Computed values

- gaseous Zr(NMe2)2(OH)2⁺, doublet, cation of: bis(dimethylamido)dihydroxozirconium: ωB97X-D3(BJ) angle O-Zr-O 126 degrees